First-principles data

| Compound | Space group | Case | Theory | Remark | Result |
|---|---|---|---|---|---|
| (110) FeInZr2 surface | P4/mmm | 11.1 Å thick film | LDA | - | electron work function 4.2 eV |
| Al6Ba5 | P-6m2 | - | r2SCAN+D3(BJ) | - | density of states N(E) averaged over approximately EF ± 0.4 eV 0.635 states/eV per atom |
| Co3PdTi4 | R-3m | - | PBEsol | - | K0 176 GPa |
| (001) Cu4Pt surface | I4/m | 3.7 Å thick film | MEAM (force field) | - | E_surf 1.6 J m⁻² |
| (100) rutile CrO2 surface | - | 4.4 Å thick film | PBEsol | - | density of states N(E) averaged over approximately EF ± 0.2 eV 0.346 states/eV per atom; spin polarization near EF 100 %; highest spin magnetic moment among all atomic sites 1.967 μB |
| SrSiO3 | Pm-3m | S substituting for O, 1 in 24 | HSE06 | - | substitution energy E_sub 5.3 eV |
| (100) As5Ga6P surface | C2 | 6.0 Å thick film | HSE12 | doubtful: it includes the strain energy of another functional's geometry | E_surf 0.8 J m⁻² |
| (010) CuGeHf2 surface | P21/m | 5.6 Å thick film | HSE06 | doubtful: it includes the strain energy of another functional's geometry | E_surf 2.0 J m⁻² |
| Ca4PdPt2 | - | (0001) surface slab, around 8 Å in thickness, indices relative to the ordered structure's axes, outermost Ca exchanged for Mg | HSE06 | - | computed band-gap energy 0.0 eV |
| AsRhSc | P31m | As-site Si (next to 6 Rh and 3 Sc), substitution level 1/9 | HSE06 | - | density of states N(E) averaged over approximately EF ± 0.4 eV 0.458 states/eV per atom |
| Cs3Li2Br5 | Imm2 | neutral Br vacancy (14-fold site), 30-atom cell | r²SCAN | - | total magnetic moment per cell 1 μB; highest spin magnetic moment among all atomic sites 0.047 μB |
| (110) IrRh4 surface | I4/m | 8.5 Å thick film | r2SCAN+D3(BJ)-ATM | - | E_surf 3.1 J m⁻² |